First-principles data

When hexagonal GeNb3S6 (P6_3/mcm) is calculated with r²SCAN, the average Bader charge of Ge is 0.98 e, the average Bader charge of Nb is 1.59 e and the average Bader charge of S is -0.96 e.